DFT results

formula  space group  system  theory  remark  result
unmodified aluminum (111)  -  ordered monolayer of the thiol C8H18S (R-SH → RS* + ½ H2, R = octyl), 4.84 molecules/nm², 1 per cell  BEEF-vdW on rev-vdW-DF2 geometries  not checked against measurements  substrate workfunction (WF) before SAM deposition 4.32 eV
polar o-phase (Pca21) HfO₂ (011) film with 8 layers of metal ions and vacuum on both sides  -  polarized along c, with Cl⁻ and H⁺ adsorbed on the positive and negative surfaces respectively, each at a coverage of 1 per 37 Å²  one-shot HSE06 on r2SCAN+rVV10 orbitals and geometries  not checked against measurements; the bare film is only metastable  ΔE per surface charge pair added by HCl uptake, vs. the bare slab (negative if favorable) -3.169 eV
Ge(100)-(2×1), with one H on each dimer atom  -  surface Ge atom (bonded to H and 2 Ge, and to F of the adsorbate; 0.1 Å above the adsorbate-free surface's top heavy atom; one of 2 alike) beside reacted XeF2 (split into Xe (with no bond to the surface) and 2 × F (on Ge)), coverage 0.78 per nm²  r2SCAN ΔSCF on r2SCAN+rVV10 geometries  its lab check passed, but had no case like this; a 3p hole stands in for the 3d one; other products may be lower  Ge 3d5/2 BE (vs. E_vac of the adsorbate-free surface, one-point calibration to experiment) 34.53 eV; Ge 3d5/2 chemical shift referenced to the substrate's own Ge 3d5/2 line 0.87 eV; initial-state contribution to the substrate-referenced germanium 3d5/2 binding-energy shift 0.33 eV; final-state component of the Ge 3d5/2 CLS (referenced to the substrate line) 0.54 eV
cubic BAs  F-43m  interstitial Na, charge +1  HSE06 (partly with r2SCAN force constants) + T-matrix  not checked against measurements  f_res,min from the phonon scattering phase shifts, sharp or broad resonance 8.1 THz
hydrolytic cleavage of the germanium–silicon bond of the SiGe model compound GeH₂(SiH₃)-SiH₃ by H2O in an aqueous medium  -  +4 explicit H2O, pure H2O, direct, no adduct  LC-ωPBE-D3(BJ)/SMD//B3LYP-D4  this method missed its lab check  G_rel of the reactant complex (RC) at 25 °C, with the infinitely separated reactants set to zero 24.0 kJ/mol; relative free energy of the post-cleavage intermediate carrying a new group on its center (25 °C, sum of isolated reactants set to zero) 199.7 kJ/mol; relative Gibbs energy of the post-reaction complex (25 °C, separated reactants as zero) 36.5 kJ/mol
2H-AlN  -  Si_Al–V_N, μ_tot(q = -1) = 1 μB, μ_tot(q = -2) = 0 μB, q = -2 in a metastable atomic configuration  HSE06 + one-dimensional multiphonon theory  one charge is never the lowest (negative U); depends on where the coupling is taken; such values missed their lab check badly, and real capture can be far faster  σn (direct multiphonon, 300 K, q = -1) 1e-20 cm²; σn (direct multiphonon, 150 K, q = -1) 2e-21 cm²; σn (direct multiphonon, 450 K, q = -1) 2.4e-20 cm²; electron trapping coefficient at room temperature via direct multiphonon emission, trap charge state -1 prior to capture 2.2e-13 cm³/s; activation energy of the electron capture cross-section near 300 K, charge state -1 0.06 eV
amorphous In-Ga-Zn-O (In:Ga:Zn = 5:1:6)  -  O atom (neighbours Zn at 1.94 Å (which has 3 O), Zn at 1.98 Å (4 O), Zn at 1.98 Å (4 O), In at 2.16 Å (5 O); 3.17 Å from the defect) at an O vacancy (charge +2; the missing O was bonded to 1 In and 2 Zn; nearest metals In at 2.2 Å, Zn at 2.7 Å, Zn at 2.8 Å, Zn at 2.8 Å and Zn at 3.0 Å)  r2SCAN with half a core hole  such values missed their lab check; a learned potential made the glass; includes a lasting rearrangement of the glass  O K-edge NEXAFS onset shift referenced to the same atom without the defect 0.04 eV; O K-edge XANES centroid shift (same atom, with defect minus without) -0.04 eV
Co(0001) (clean surface)  -  surface Co atom (bonded to 9 Co, and to O of the adsorbate; 0.2 Å above the adsorbate-free surface's top heavy atom) beside intact adsorbed BuOH, surface coverage 1.19 nm⁻²  r2SCAN on r2SCAN+rVV10 geometries  -  Co Bader charge (ground state) 0.17 e; QTAIM charge of Co in the presence of the core hole, including the hole's charge 0.05 e; ground-state spin moment on the cobalt atom 1.87 μ_B; local spin moment ms(Co) with the core hole present 0.57 μ_B
c-BN  -  Si_B–Hᵢ, charge 0, C3v symmetry, local vibrational mode: the 2nd highest of 2, 2-fold degenerate  HSE06 at r2SCAN's lattice  -  vibrational frequency in the harmonic approximation 1858 cm⁻¹
SiO₂(101) (α-cristobalite, 4.9 single silanols/nm²)  -  band of the rock of CH3 bonded to Si (mixed with the antisymmetric Si-C stretch of CH3 bonded to Si; the 3rd highest in wavenumber of 3 such; one mode per cell) at the reacting site before the step O-SiMe3* + WF6 → O-WF5* + SiMe3F (earlier: SiMe3(NMe2) binds at O-H and loses NMe2 as HNMe2), 1.6 nm² per periodic cell  rev-vdW-DF2  such values missed their lab check in r2SCAN+rVV10  vibrational frequency in the harmonic approximation 678 cm⁻¹
N on O's site near the interface of amorphous Al2O3 on amorphous InGa3Zn2O8  -  2.5 Å into the amorphous InGa3Zn2O8 from interface 1, at a site bonded to 2 Ga + 2 Zn, Fermi level at the VBM of amorphous InGa3Zn2O8, against N2 molecules and O2 molecules  HISS  one site in one model; includes a wider rearrangement of the stack; not converged with the cell's size; an unsure charge correction; not checked against measurements  E_form(q = +5) -9.34 eV; E_form(q = +4) -6.30 eV; E_form(q = +3) -3.11 eV; E_form(q = +2) -0.64 eV
t-phase HfO₂ (space group P42/nmc) with 6.25 cation% Sc and 6.25 cation% V  -  zero stress, one Hf₂₈Sc₂V₂O₆₄ special quasirandom structure (SQS)  r2SCAN+rVV10  the tetragonal cell is distorted, and is tetragonal only on average  effective coordination of O atoms 3.1; mean bond length around O 2.081 Å
amorphous In-Ga-Zn-O (In:Ga:Zn = 10:1:1)  -  In atom (neighbours O at 2.09, 2.17, 2.19, 2.21, 2.25 and 2.30 Å; nearest metal In at 3.12 Å; 2.39 Å from the defect) at interstitial H (charge +1; as a hydroxyl; nearest metals In at 2.4 Å, In at 2.6 Å, In at 2.7 Å, In at 2.8 Å and In at 3.1 Å)  HSE06 on r2SCAN geometries  such values missed their lab check, which had only other elements; a learned potential made the glass  nuclear quadrupole interaction constant C_Q(¹¹⁵In) 127 MHz; asymmetry parameter η of the electric field gradient tensor 0.22
otherwise H-covered InN(000-1)  -  reaction SiH3* + H* → SiH4(g) (recombinative desorption) at two neighbouring top atoms (N-SiH3 and N-H), H on three top atoms in four, 1.30 nm² cell  HSE06-D3(BJ)//r2SCAN+rVV10  not checked against measurements  ΔE to the non-interacting products (reaction energy) 5.59 eV
C1 Hf1  Fm3̄m  vacancy-mediated migration of silver, C-site species + V_C pair, chemical-potential range cut off by elemental precipitation or spontaneous vacancies, stability against other compounds not imposed  r2SCAN meta-GGA  this method missed its lab check; diffusion in real samples may be far faster  activation energy for diffusion including vacancy formation in the hafnium-rich limit 3.77 eV; activation energy for diffusion including vacancy formation in the carbon-rich limit 5.21 eV
phosphosilicate glass with one P to eight Si (modelled as Si32P4O74)  -  reaction P-O + HBr → P-Br + H-O of one molecule with one P-O bond, at one 1.55 Å bond picked as typical, with the attacked P bonded to 4 O, and the leaving O to 1 P and 1 Si at an angle of 152° to the bond  r2SCAN+rVV10  not checked against measurements; the glass is a bond-switching model  relative energy ΔE of the reactant complex (free gas + empty glass = 0) -0.10 eV